Calculated properties

## PbMoSe₄ (space group P1̄)
r2SCAN meta-GGA results
lowest ω_opt(Γ) (< 0 if imaginary): 29.94 cm-1

## SPF3 (space group Pnma)
SevenNet-0+D3(BJ) (machine-learned potential) results
remark: doubtful: it relaxed to a cell whose proportions differ from the given one's by over 8%
lowest ω_opt(Γ) (< 0 if imaginary): 33.35 cm-1

## Nb3TiO8 (space group Pmmm)
MACE-MPA-0 (machine-learned potential) results
lowest ω_opt(Γ) (< 0 if imaginary): -89.30 cm-1

## Ba₆As₃P (space group Cm)
PET-OMAD-S (machine-learned potential) results
lowest ω_opt(Γ) (< 0 if imaginary): 23.26 cm-1

## Pu₂SOF₂ (space group P4̄m2)
SevenNet-l3i5 (machine-learned potential) results
lowest ω_opt(Γ) (< 0 if imaginary): -158.1 cm-1

## VNi₂Zn₃ (space group P4/mmm)
DFT (PBEsol) results
lowest ω_opt(Γ) (< 0 if imaginary): 112.0 cm-1

## ZrNi₅As (space group P4/mmm)
SevenNet-0 (machine-learned potential) results
lowest ω_opt(Γ) (< 0 if imaginary): 115.4 cm-1

## Pb6SSeTe4 (space group Cm)
GFN1-xTB (tight binding) results
lowest ω_opt(Γ) (< 0 if imaginary): 30.29 cm-1

## Zr₃Ir₂RhAl₃ (space group P6̄2m)
PET-MAD-S 1.6 (machine-learned potential) results
lowest ω_opt(Γ) (< 0 if imaginary): 122.5 cm-1

## Mg₂SnZnSe₄ (space group C2/m)
PET-OMat-S+D3(BJ) (machine-learned potential) results
lowest ω_opt(Γ) (< 0 if imaginary): 38.57 cm-1

## Pd₂CoNi₄ (space group Imm2)
EAM (force field) results
lowest ω_opt(Γ) (< 0 if imaginary): 65.90 cm-1

## TiRu2MoN4 (space group P-3m1)
SevenNet-0 (machine-learned potential) results
lowest ω_opt(Γ) (< 0 if imaginary): 41.80 cm-1

## BaPb₃S₄ (space group P4/mmm)
AM05 results
lowest ω_opt(Γ) (< 0 if imaginary): -27.68 cm-1

## MoPd7 (space group I4/mmm)
MEAM (force field) results
lowest ω_opt(Γ) (< 0 if imaginary): 94.19 cm-1

## COTe (space group R3m)
HSE06+D3 results
remark: doubtful: the differences between the cells may be largely numerical noise or rounding
lowest ω_opt(Γ) (< 0 if imaginary): 71.10 cm-1

## CdZnTe₂ (space group R3m), (0001) biaxial strain, ε = -3%
optB88-vdW results
lowest ω_opt(Γ) (< 0 if imaginary): 28.61 cm-1

## Ge₇Si₅ (space group Pm)
GFN1-xTB (tight binding) results
lowest ω_opt(Γ) (< 0 if imaginary): 53.63 cm-1

## Sc₃RuIr₂In₃ (space group P6̄2m)
PET-OMAD-S (machine-learned potential) results
lowest ω_opt(Γ) (< 0 if imaginary): 71.00 cm-1

## double perovskite BYNO
PET-OMAD-S (machine-learned potential) results
lowest ω_opt(Γ) (< 0 if imaginary): -89.56 cm-1

## Sb3Te3O (space group P63/m)
MACE-MPA-0 (machine-learned potential) results
lowest ω_opt(Γ) (< 0 if imaginary): -25.28 cm-1

## La₂Pd₂O₇ (space group Fd3̄m)
PET-MAD-S 1.6 (machine-learned potential) results
lowest ω_opt(Γ) (< 0 if imaginary): 55.90 cm-1

## K₂ScH₅ (space group P4/mmm)
PET-OMat-S (machine-learned potential) results
lowest ω_opt(Γ) (< 0 if imaginary): -104.5 cm-1

## Sr₂Pt₃Sb₄ (space group P4̄m2)
DFT (PBEsol) results
lowest ω_opt(Γ) (< 0 if imaginary): -55.43 cm-1

## Au₃PS₄ (space group P4̄3m)
GAM results
lowest ω_opt(Γ) (< 0 if imaginary): -36.32 cm-1